Calculations on a single oxygen vacancy flanked by 2 N that substitute for 2 O, near the interface of amorphous HfO2 on amorphous In2O3 (0.6 Å into the amorphous In2O3 from interface 1) with r2SCAN meta-GGA (remark: one site in one model; one charge is only metastable; the glass itself may hold the carrier; the defect moves or rebonds away from this site; includes a wider rearrangement of the stack; an unsure charge correction; the same calculation in HSE06 missed its lab check) yield an ε(+3/+2) − E_VBM, a-In2O3 of 1.60 eV.